Computed values

We ran r²SCAN + Landauer transport on the fcc Au Σ13(510)/[001] STGB (remark: this method missed its lab check) and found that its specific resistance (resistance × area) is 0.166 fΩ m², its electron reflection coefficient R (mean) is 12.8 % and its ballistic Landauer conductance per unit area is 0.7675 ×10¹⁵ S/m². We ran PBE0-D3(BJ) on r²SCAN+rVV10 geometries on the reaction Mg-O + HF → Mg-F + H-O of one molecule with one Mg-O bond in amorphous CaMgSi2O6 (at one 2.14 Å bond picked as typical, with the attacked Mg bonded to 4 O, and the leaving O to 1 Si and 3 Mg at angles of 88°, 116° and 133° to the bond) (remark: a learned potential made the glass) and found that its calculated HOMO–LUMO gap at Γ of the initial molecule-free cell is 6.59 eV. When a Cl atom (bonded to Hf of the surface) of reacted SiH3Cl (split into SiH3 (on O) and Cl (on Hf)) on amorphous HfO₂ bearing 6.7 OH groups per square nanometer (surface concentration Γ = 0.84 nm⁻²) is calculated with PBEsol ΔSCF on r²SCAN+rVV10 geometries (remark: not checked against measurements; one small patch, and a learned potential made the glass; other products may be lower), the Cl 2p3/2 BE shift (reference: Cl attached to Si in SiH₃Cl vapor) is -3.45 eV. When the band of the O-H stretch of weakly hydrogen-bonded OH bonded to Ga (the higher in wavenumber of 2 such; one mode per cell) on GaN(0001), with OH on three in four of the top Ga atoms and H2O on the rest (1.0 nm² cell) is calculated with r²SCAN+rVV10 (remark: the slab has an unscreened polarization field; rough for a hydrogen-bonded group), the Morse-corrected vibrational frequency is 3591 cm⁻¹. When a pair made of Mg replacing Zr and an O monovacancy (Mg_Zr–V_O) in m-O₂Zr (charge -1, spin 1/2, on the O site with 3 Zr at a mean 2.09 Å, about C1 symmetry, nucleus: O with 3 Zr at 2.09 to 2.24 Å and 1 Mg at 2.36 Å, 4.46 Å from the atom with the most spin) is calculated with HSE06, the isotropic ¹⁷O hyperfine constant A_iso is -8.82 MHz, the anisotropic part b of the ¹⁷O hyperfine interaction (A∥ = a_iso + 2b) is -3.87 MHz, the ¹⁷O quadrupole coupling constant is 1.34 MHz, the nuclear quadrupole coupling asymmetry η is 0.40, the Voronoi spin population of the atom is 0.047 electrons and the integrated s spin density inside the atomic PAW sphere is 0.001 electrons. When a shorted capacitor of polar (Pca21) Hf0.5Zr0.5O2 (111) between Ir(111) electrodes (6 cation planes thick, ordered alloy, fcc Ir strained to fit the film, abrupt single-domain model, polarization counted from cubic fluorite, with 1/2 H added for each outermost cation at its top interface, polarized toward the top interface) is calculated with RPBE on r²SCAN+rVV10 geometries (remark: not checked against measurements), the internal electric field along the film normal (positive along the polarization) is -0.5 MV/cm. We ran r²SCAN ΔSCF on r²SCAN+rVV10 geometries on a Ti atom (bonded to 4 N, and to 2 O of the surface) of intact adsorbed Ti(NMe2)4 on Mo(110), with half a layer of O in threefold hollows (2×1) (coverage 0.89 per nm²) (remark: not checked against measurements; at best metastable, as a reacted form is lower; less sure for a transition metal in a compound) and found that its core-level Ti 2p3/2 binding-energy shift (relative to Ti bonded to 4 N in gaseous Ti(NMe2)4, after adding the adsorbate-free surface's work function) is 0.08 eV, its initial-state part of the Ti 2p3/2 shift (relative to Ti bonded to 4 N in gaseous Ti(NMe2)4, after adding the adsorbate-free surface's work function) is 2.83 eV and its final-state (screening) part of the Ti 2p3/2 shift (relative to Ti bonded to 4 N in gaseous Ti(NMe2)4, after adding the adsorbate-free surface's work function) is -2.75 eV. We ran PBE0-D3(BJ)/SMD//B3LYP-D4 on aqueous Ge-Si scission with HF as the etching species (GeH₂(SiH₃)-SiH₃ cluster for SiGe) (6 more waters included explicitly, 1 mol dm⁻³ etchant, proceeds directly with no adduct) (remark: this method missed its lab check) and found that its G(reactant complex) − G(separated reactants) at 25 °C is 27.7 kJ/mol, its Gibbs free energy of the transition state (Ge–F formation, Ge–Si cleavage and H transfer) relative to the separated reactants at 25 °C is 170.9 kJ/mol and its product-complex free energy at 25 °C, referenced to the free reactants is 53.2 kJ/mol. We ran HSE06 on Be on Al's site next to C on N's site in wurtzite AlN [P63mc] (in its lowest form at each charge) (remark: not checked against measurements) and found that its (0/1-) charge transition level above the VBM is 1.75 eV, its pressure coefficient of ε(0/-1) − EV is -3 meV/GPa and its pressure coefficient of the energy separation from the (0/-1) level up to the CBM is 46 meV/GPa. We ran ωB97X-D3(BJ) on the reactant complex of the gas-phase protolysis Ir(MeCp)(chd) + HBr → Ir(chd)Br + MeCpH (singlet; MeCpH: 1-methylcyclopentadiene, chd: 1,3-cyclohexadiene) and found that its Ir–C distance (bond broken in the reaction) is 2.18 Å, its Ir-C Mayer bond order (bond broken by the reaction) is 2.09, its H–Br distance (bond broken in the reaction) is 1.45 Å, its H-Br Mayer bond order (bond broken by the reaction) is 0.89, its r_Ir–Br (bond formed during the reaction) is 3.95 Å and its Ir-Br MBO (bond formed on reaction) is 0.03. When interstitial Sn diffusion in NV [P6̄m2, #187] is calculated with r2SCAN, the QTAIM (Bader) net atomic charge of Sn at the saddle point is 1.28 e, the Sn magnetic moment at the saddle point is 0 Bohr magnetons, the relaxation volume at the saddle point is 29.5 Å3, the nearest tin-nitrogen distance at the transition state is 1.91 Å and the nearest tin-vanadium distance at the transition state is 2.24 Å. We ran r2SCAN on GeNi [Pnma, #62] (structure type MnP, lattice parameters b < a < c, [001] tensile test under uniaxial stress conditions) and found that its ΔV/V0 at 1% tensile strain is 0.4 %, its ΔV/V0 at 2.5% tensile strain is 1.0 %, its ΔV/V0 at 5% tensile strain is 1.9 %, its ΔV/V0 at 6.2% tensile strain is 2.3 %, its ΔV/V0 at 6.9% tensile strain is 2.6 % and its ΔV/V0 at 7.5% tensile strain is 2.8 %.